First-principles data

CH3O–TiSi2(131) adsorption system (Strukturbericht C54 substrate, Si/Ti termination, Miller indices in the a < b < c setting) / r2SCAN+rVV10//rev-vdW-DF2 (remark: the same calculation in rev-vdW-DF2 missed its lab check) / formation energy (gas-phase references: CH4, H2O, H2): -0.57 eV
COH* on Ru(10-15) / rev-vdW-DF2 (remark: this method missed its lab check) / formation energy (gas-phase references: CH4, H2O, H2): 0.94 eV
CH3CH2CH2C adsorbed on the Si-terminated Mo3Si(110) surface / optB88-vdW//rev-vdW-DF2 (remark: the same calculation in rev-vdW-DF2 missed its lab check) / energy of formation from CH4(g) and H2(g): 2.86 eV
nitrogen-on-oxygen substitutional defect in InGaZnO4 (amorphous, low density, 5.24 g/cm³), O site, d(O–Ga) = 1.80, 1.87 Å and d(O–Zn) = 1.95 Å in the pristine structure, EF = E_CBM, chemical potentials from ½N2 and ½O2 / DD-PBE0 (remark: a learned potential made the glass; not checked against measurements, and a related check on crystals missed; one site in one model) / formation energy at charge +1: 6.70 eV / formation energy at charge -1: 3.62 eV
Cl_i in a-In-Ga-Zn-O (In:Ga:Zn = 3:2:1), at a site where it rests at charge -1 as a chloride ion, with Cl bonded to Ga at 2.41 Å, Zn at 2.63 Å, In at 2.68 Å, Fermi level at the conduction band minimum, against ½Cl2 / DD-PBE0 (remark: a learned potential made the glass; not checked against measurements; one site in one model) / formation energy at charge -1: -1.13 eV
water molecule taken up intact or as two OH groups by an amorphous oxide of indium, gallium and zinc in the atomic ratio 2:1:1, at a site beside a void where it rests at charge 0 as two hydroxyls, with O bonded to In at 2.15 Å, In at 2.18 Å, In at 2.45 Å, and O bonded to Zn at 1.95 Å, In at 2.11 Å, Fermi level at the conduction band minimum, against water vapour / DFT-r2SCAN (remark: a learned potential made the glass; not checked against measurements, and a related check on crystals missed; without dispersion; one site in one model) / formation energy at charge 0: -1.01 eV
an O vacancy in amorphous Ga-Zn oxide (Ga:Zn = 1:5), mean over sites, Fermi level at the conduction band minimum, against ½O2 / DD-PBE0 (remark: a learned potential made the glass; not checked against measurements) / formation energy at charge +2: 5.14 eV / formation energy at charge 0: 3.52 eV
SiH2I adsorbate on the Si termination of hexagonal MoSi2(10-11) / optB88-vdW//rev-vdW-DF2 (remark: the same calculation in rev-vdW-DF2 missed its lab check; the surface itself rearranges; some starts fell apart, so it may be short-lived) / formation energy (gas-phase references: SiH4, HI, H2): -1.67 eV